{"compound": "MgRh2SnO6", "space_group": "R3", "method": "r2SCAN", "stiffness matrix element C15 [GPa]": -2.6}
{"compound": "Co3GeN", "space_group": "Cmcm", "method": "r2SCAN", "paramagnetic Curie–Weiss temperature [K]": -294}
{"compound": "RbBiHgCl6", "space_group": "P-31c", "method": "r2SCAN+rVV10", "distance to the convex hull [meV atom⁻¹]": 42, "cohesive energy E_c [eV/atom]": 2.67, "volumetric mass density [g/cm^3]": 4.01, "energy of formation including the spin-orbit interaction [eV/atom]": -1.283}
{"compound": "Y8RuAl3", "space_group": "P63mc", "method": "r2SCAN", "ρλ along the worst axis [×10⁻¹⁶ Ω m²]": 45.2}
{"compound": "Hf5Ru6Zn", "space_group": "Immm, #71", "method": "r2SCAN", "D(E_F) [per eV per atom]": 0.39}
{"compound": "TlSnSbO6", "space_group": "P42nm, #102", "method": "HSE06", "computed band-gap energy [eV]": 1.69}
{"compound": "ordered K2Se0.5S0.5", "space_group": "R-3m, #166", "method": "r2SCAN+rVV10", "heat of formation [eV/atom]": -1.28}
{"compound": "Fe2Ge", "space_group": "I4/mmm, #139", "method": "r2SCAN", "ρλ along the worst axis [×10⁻¹⁶ Ω m²]": 8.52, "spin polarization of the current [%]": 41}
{"compound": "Ba2PtSn2", "space_group": "C2/m, #12", "system": "119Sn Mössbauer parameters", "method": "r2SCAN", "average isomer shift relative to CaSnO3 or SnO2 [mm/s]": 1.98}
{"compound": "Y6Au5Sn", "space_group": "Cmmm, #65", "method": "r2SCAN", "real part ε_1 of the complex permittivity for 633 nm light": -1.1, "imaginary part of the dielectric function at 633 nm": 11}
{"compound": "YbOsO3", "space_group": "Cmcm, #63", "method": "r2SCAN", "local magnetic moment on Yb [μ_B]": 0.55}
{"compound": "Mg3Mn5O4(BO3)4", "space_group": "P1, #1", "method": "r2SCAN+U", "stiffness matrix element C45 [GPa]": 0.4, "stiffness matrix element C46 [GPa]": -1.5, "stiffness matrix element C56 [GPa]": 0.2}
{"compound": "Nb3Mn3Ge2Si", "space_group": "P-62m", "method": "r2SCAN", "shear modulus G [GPa]": 101, "Young's modulus [GPa]": 250, "ν": 0.24, "volumetric mass density [g/cm^3]": 7.55, "inverse volume compressibility [GPa]": 159, "universal anisotropy": 0.34}
{"compound": "Tl2PbHg2Se4", "space_group": "C2/m", "method": "r2SCAN+rVV10", "mean Bader atomic volume of thallium [Å^3]": 31.1, "mean Bader atomic volume of lead [Å^3]": 24.3, "mean Bader atomic volume of mercury [Å^3]": 23.7, "mean Bader atomic volume of selenium [Å^3]": 31.0}
{"compound": "alpha-SnO", "method": "r2SCAN+rVV10", "number of electrons in occupied 5s states per Sn atom": 1.5, "DOS-weighted average of E − E_F over occupied Sn 5s states [eV]": -5.96, "number of electrons in occupied 5p states per Sn atom": 1.3, "DOS-weighted average of E − E_F over occupied Sn 5p states [eV]": -4.59, "number of electrons in occupied 2p states per O atom": 5.0, "DOS-weighted average of E − E_F over occupied O 2p states [eV]": -5.29}
{"compound": "K6TcAs4", "space_group": "P63mc, #186", "method": "r2SCAN+rVV10", "local magnetic moment on Tc [μ_B]": 0.61}